Within PBEsol, EuPtGa3 (Fmm2) is found to have a lattice constant a of 6.022 Å, a lattice constant b of 6.029 Å, a lattice constant c of 10.60 Å, a density of 9.595 g/cm³, a mean distance to the nearest neighbour of 2.612 Å and a mean distance from Ga to its 4 nearest neighbours of 2.575 Å.